At the r²SCAN level, a Zn atom (bonded to 4 O; 2.46 Å from the defect) at interstitial H (charge -1; as H on metal; nearest metals Zn at 1.6 Å, In at 1.9 Å, Zn at 2.4 Å, Zn at 2.5 Å and Ga at 2.9 Å) in amorphous In-Ga-Zn oxide (In:Ga:Zn = 2:1:3) (remark: not checked against measurements; a learned potential made the glass; usually not the lowest form at this charge; without the cell's charged background, about 0.2 eV higher per unit of positive charge; with the core hole its sign may differ) shows an initial-state Zn 1s binding energy relative to the average for zinc in the defect-free film of 0.15 eV and a Zn 1s binding energy shift without final-state effects, relative to the same atom in the absence of the defect of 0.02 eV.

At the r²SCAN level, a Zn atom (bonded to 4 O; 3.65 Å from the defect) at interstitial H (charge -1; as a hydroxyl; nearest metals Zn at 2.5 Å, Ga at 2.6 Å, Ga at 2.6 Å, Zn at 2.7 Å and Zn at 2.9 Å) in amorphous oxide of Ga and Zn in the atomic ratio 1:1 (remark: not checked against measurements; a learned potential made the glass; metals trap two of the electrons; without the cell's charged background, about 0.2 eV higher per unit of positive charge; with the core hole its sign may differ) shows an initial-state Zn 1s binding energy relative to the average for zinc in the defect-free film of -0.10 eV and a Zn 1s binding energy shift without final-state effects, relative to the same atom in the absence of the defect of 0.02 eV.